Computed values

Calculations on trisodium niobate (Na₃NbO₄) [C2/m] (ion: Na, by: interstitial, directions: 1) with a learned potential (on structures that it relaxed and DFT didn't) yield a migration barrier for interstitial Na along the easiest path, by a learned potential of 0.29 eV.